Al1 Bi2 Mn1 O6 [Amm2] | DFT-r2SCAN | theoretical band gap 0.00 eV
c-boron arsenide | HSEsol | theoretical band gap 1.80 eV [expt.: band gap = 1.82 eV (zincblende)]
cubic SrTiO3 [Pm-3m], at 10 GPa | rSCAN | theoretical band gap 2.33 eV [expt.: SrTiO3 (cubic perovskite, Pm-3m) at ambient pressure: band gap = 3.2 eV]
B2 Ga1 N4 Sc1 [Amm2], -0.5% uniaxial strain along [010] | LAK | theoretical band gap 2.61 eV
monoclinic potassium hexachlorostannate, +0.8% biaxial strain in the (010) plane | DFT-PBEsol | theoretical band gap 2.87 eV
TiTaN2 [P-6m2], at 4 GPa | WC | theoretical band gap 0.00 eV
Al2 Ga1 In2 P5 [R3m] | HSEsol | theoretical band gap 1.85 eV
ZrCl4 [P2/c], -3% uniaxial strain along [010] | DFT-r2SCAN | theoretical band gap 3.93 eV